SiFN(CH<sub>3</sub>)<sub>2</sub>* → N(CH<sub>3</sub>)<sub>2</sub>* + SiF* on Si-terminated TaSi<sub>2</sub>(10-12) by rev-vdW-DF2 (remark: not checked against measurements) -> energy of reaction with all species adsorbed separately -0.19 eV
polar o-ZrO<sub>2</sub> with 6.25% of the cations replaced by Y and 1.56% of the O sites left vacant as compensation, lattice-matched to the polar phase's (111) plane under +1% biaxial strain, own minimum-energy orientation, cation disorder from a single Zr<sub>30</sub>Y<sub>2</sub>O<sub>63</sub> SQS by HSE06 on r2SCAN+rVV10 geometries (remark: not checked against measurements) -> theoretical band gap E<sub>g</sub> (counting any defect levels) 4.87 eV
amorphous InGaZnO4 of low density (5.24 g/cm³), Zn atom (bonded to 4 O; 2.57 Å from the defect) at interstitial H (charge +1; as a hydroxyl; nearest metals Zn at 2.6 Å, Zn at 2.6 Å, In at 2.8 Å, In at 2.9 Å and Ga at 3.2 Å) by HSE06 on r2SCAN geometries (remark: such values missed their lab check; a learned potential made the glass) -> ⁶⁷Zn quadrupole coupling C_Q (eQV_zz/h) 18.6 MHz
SiF<sub>3</sub>-OGe(OH)<sub>3</sub>(aq), before reaction begins at the bond denoted by the dash by ωB97M-V/SMD//B3LYP-D4 -> WBI of the Si–O bond to the leaving group 0.82, IAO atomic charge at the Si centre 2.15 e, IAO atomic charge on the departing O atom -0.99 e, HOMO energy -11.850 eV, E<sub>LUMO</sub> (possibly a diffuse state) 0.317 eV
bare Cu(111), reaction HfCp(NMe2)3 → Hf(C5H5)(NMe2)2* + NMe2* (HfCp(NMe2)3 = (cyclopentadienyl)tris(dimethylamido)hafnium) at a full inhibitor layer of butylphosphonic acid (bound by BuPO3H2 → PC4H10O3* + ½ H2; 5.4 per nm²), 1.48 nm² cell, gas at 10 Pa by transition-state theory on r2SCAN+rVV10 (remark: not checked against measurements; a surface atom is drawn up, over an unknown barrier; from a constrained structure, not a true saddle; its electronic state is in doubt; the inhibitors move aside, over an unknown barrier; with estimated vibrations) -> log10 of the pre-exponential factor for the reaction from the adsorbed state in s⁻¹ at 250 °C 9.8, log10(k/s⁻¹) from the adsorbed state at 250 °C -27.0
interstitial H at the Σ7 (321)[-111] symmetric tilt grain boundary in CsCl-type RuAl, solute coverage of one atom per 1.00 nm² by DFT-PBEsol (remark: not checked against measurements) -> Rice-Wang embrittlement energy per solute atom, signed negative for embrittlers and positive for cohesion enhancers, solute at its lowest-energy site on either fracture surface -0.62 eV
MgO, Pt<sub>Mg</sub>, charge state +2, free-carrier scattering neglected, defect concentration 1 × 10²⁰ cm⁻³ by PBEsol (partly with r2SCAN force constants) + T-matrix and Boltzmann transport (remark: the same calculation in r2SCAN missed its lab check on dopants that give free carriers; the defect's scattering is probably a little low) -> average phonon-defect relaxation rate 1/τ at 2 THz, force-constant change only 0.048 ns⁻¹, average phonon-defect relaxation rate 1/τ at 3 THz, force-constant change only 0.23 ns⁻¹, average phonon-defect relaxation rate 1/τ at 4 THz, force-constant change only 0.73 ns⁻¹, average phonon-defect relaxation rate 1/τ at 6 THz, force-constant change only 9.7 ns⁻¹, average phonon-defect relaxation rate 1/τ at 8 THz, force-constant change only 61 ns⁻¹, average phonon-defect relaxation rate 1/τ at 12 THz, force-constant change only 180 ns⁻¹
α-cristobalite SiO2(101) with 4.9 single silanols per nm², reaction O-Hf(C5H5)(NMe2)2* + NH3 → O-Hf(C5H5)(NH2)(NMe2)* + HNMe2 (co-reactant's ligand exchange; following O-H* + HfCp(NMe2)3 → O-Hf(C5H5)(NMe2)2* + HNMe2; the grafted Hf is bonded to one O of the surface), 1.63 nm² cell by r2SCAN+rVV10 -> d(H–N) at the TS (bond formed) 1.29 Å, d(Hf–N) at the TS (bond formed) 2.32 Å, TS bond length of the N–H bond that is cleaved 1.29 Å, TS bond length of the Hf–N bond that is cleaved 2.22 Å, lower-bound estimate of the transition structure's imaginary frequency 1196 1/cm
B substituting for Si at the (131) twin boundary in C54 TiSi2, 2.74 solute atoms per nm², with a the shortest axis and c the longest by PBEsol + Landauer transport (remark: the same calculation in r2SCAN missed its lab check on pure metals' clean boundaries; may not be converged) -> Δγ<sub>GB</sub> (specific resistance change from the clean GB) -0.020 fΩ m², specific resistance 1.90 fΩ m², average reflection probability R 54.2 %, ballistic Landauer conductance per unit area 0.2850 ×10¹⁵ S/m²
the aqueous reaction HF + H10Si5 (SMILES [SiH2]1[SiH2][SiH2][SiH2][SiH2]1) → SiH2F(SiH2SiH2SiH2SiH3), undissociated molecules at 1 mol/L in pure water, no explicit solvent by PBE0-D3(BJ)/SMD//B3LYP-D4 (remark: checked against only a few measurements; the continuum hydrates HF too weakly) -> ΔG of reaction (25 °C) -63.6 kJ/mol
isolated neutral Be–K atom pair, for the lowest-energy unrestricted determinant found by scalar-relativistic r2SCAN -> ⟨S²⟩(R = 0.7 Å) 3.75, ⟨S²⟩(R = 0.8 Å) 0.76, ⟨S²⟩(R = 0.9 Å) 0.76, ⟨S²⟩(R = 1 Å) 0.76, ⟨S²⟩(R = 1.1 Å) 3.75, ⟨S²⟩(R = 1.2 Å) 3.75
the second transition state in the aqueous cleavage of the Si-O bond of Si(OH)2F-OSiH3 (a cluster model of SiO2) by water (helped by H3PO4), 3 further explicit waters, etchant at 1 mol/L, associative path; at this point: H transfer by B3LYP-D4/C-PCM -> interatomic distance r(Si-O) for the bond to the departing group 1.761 Å, abs(ν<sub>imag</sub>) 568 1/cm
cubic Sc<sub>2</sub>O<sub>3</sub>, V<sub>Sc</sub>–V<sub>O</sub>, charge-state-specific ground-state geometry by DFT-r2SCAN (remark: one charge would lose its carrier to a band; not checked against measurements) -> triple acceptor level (-2/-3) above E<sub>v</sub> 4.62 eV, pressure coefficient of the (-2/-3) transition level relative to the valence band maximum 15 meV/GPa, pressure derivative of the (-2/-3) level depth below the conduction-band minimum -7 meV/GPa
rutile SnO2 in P42/mnm, C migration by the interstitial mechanism, path: the lowest for long-range travel along one line, charge +4 by DFT-HSE06 (remark: a rival form or path lies close; not checked against measurements) -> migration volume (positive if pressure raises the barrier) -1.4 Å^3, strain derivative of the migration barrier for biaxial strain in the (001) plane (tensile positive) 168 meV/%, lower limit over orientations of the slope of hopping barrier versus tensile strain, uniaxial loading along [100] 7 meV/%, max. dE_m/dε over orientations (uniaxial stress ∥ [100], tensile ε > 0) 63 meV/%
an adlayer of NO on Ru(10-15), 1.35 nm² cell by rev-vdW-DF2 -> mean energy of adsorption per adsorbed species at 11.8 nm⁻² (more negative = stronger binding, zero = unbound) -2.66 eV, mean energy of adsorption per adsorbed species at 13.3 nm⁻² (more negative = stronger binding, zero = unbound) -2.50 eV, mean energy of adsorption per adsorbed species at 14.8 nm⁻² (more negative = stronger binding, zero = unbound) -2.36 eV, mean energy of adsorption per adsorbed species at 17.7 nm⁻² (more negative = stronger binding, zero = unbound) -1.95 eV
Si-terminated PtSi(011) slab with Ag substituted at one Si site 5.1 Å below the surface, axes chosen so that b < a < c by rev-vdW-DF2 (remark: this method missed its lab check on pure metals) -> reaction energy ΔE for host + Ag(s) → Ag-substituted host + Si(s) 1.18 eV
amorphous 2:2:1 indium-gallium-zinc oxide, Ga atom (bonded to 4 O at 1.84 to 1.89 Å), undefected host, quenched structure no. 6 by LAK on r2SCAN geometries (remark: such values missed their lab check; a learned potential made the glass) -> NQCC C_Q for Ga-71 16.2 MHz
amorphous In-Ga-Zn oxide (In:Ga:Zn = 2:1:1), H atom (neighbours Ga at 1.78 Å (which has 4 O), In at 2.03 Å (5 O); nearest O at 2.40 and 2.59 Å) at interstitial H (charge -1; as H on metal; nearest metals Ga at 1.8 Å, In at 2.0 Å, Zn at 2.5 Å, In at 3.1 Å and Ga at 3.2 Å) by DFT-r2SCAN (remark: such values missed their lab check, which had only other elements; a learned potential made the glass; usually not the lowest form at this charge) -> ²H QCC (C_Q) 0.031 MHz, η (EFG) 0.72
clean (0001)-oriented α-Al<sub>2</sub>O<sub>3</sub> surface, O atom (bonded to 2 H, and to Al of the surface) of intact adsorbed H2O, θ = 0.73 nm⁻² by HSE06 ΔSCF on r2SCAN+rVV10 geometries -> oxygen 1s ionisation energy referred to the adsorbate-free surface's vacuum level after calibration against a single measured line 541.05 eV, O 1s relative binding energy (substrate line set to zero) 5.82 eV
pre-reaction complex of the gas-phase ligand exchange MoO<sub>2</sub>I<sub>2</sub> + Al(CH<sub>3</sub>)<sub>3</sub> → MoO<sub>2</sub>(CH<sub>3</sub>)I + Al(CH<sub>3</sub>)<sub>2</sub>I, spin-zero state by r2SCAN-D4//ωB97X-D3(BJ) (remark: not checked against measurements) -> relative enthalpy at 298 K (vs. separated reactants) -54.4 kJ/mol
zinc-blende Si<sub>0.5</sub>Ge<sub>0.5</sub>, Mn<sub>Si</sub>, chemically ordered alloy, total spin moment of 2 μ_B in the +1 charge state and 3 μ_B in the 0 charge state by DFT-r2SCAN (remark: may be a broken-symmetry spin state; one charge would lose its carrier to a band; this method missed its lab check) -> donor level (+1/0) above E<sub>v</sub> -0.04 eV, donor level (+1/0) below E<sub>c</sub> 0.82 eV
SiH<sub>2</sub>N(CH<sub>3</sub>)<sub>2</sub> dissociation into N(CH<sub>3</sub>)<sub>2</sub> and SiH<sub>2</sub> on the Si-terminated (011) surface of IrSi (lattice axes b < a < c) by harmonic transition-state theory on RPBE//rev-vdW-DF2 -> base-10 logarithm of the forward reaction rate constant in s⁻¹ at 200 °C 8.1, base-10 logarithm of the forward reaction rate constant in s⁻¹ at 300 °C 9.1, base-10 logarithm of the forward reaction rate constant in s⁻¹ at 400 °C 9.8, log10 of the backward rate constant in site⁻¹ s⁻¹ at 300 °C and unit coverages 8.8
gas-phase dissociative electron attachment e⁻ + Ru(Me-amd)2(CO) → Ru(Me-amd)2⁻ + CO, Me-amd: N,N'-dimethylacetamidinato by B2GP-PLYP-D3(BJ)//ωB97X-D3(BJ) (remark: not checked against measurements; the double hybrid and the other functionals disagree; spin-contaminated; an electronic state is unsure) -> 0 K thermochemical threshold energy 2.42 eV
amorphous Ga<sub>2</sub>O<sub>3</sub> (a-Ga<sub>2</sub>O<sub>3</sub>), O atom (bonded to 3 Ga at 1.86 to 1.89 Å) (the 2nd highest in coupling of 3 such), undefected host, quenched structure no. 1 by LAK on r2SCAN geometries (remark: such values missed their lab check; a learned potential made the glass) -> C_Q(¹⁷O) 5.53 MHz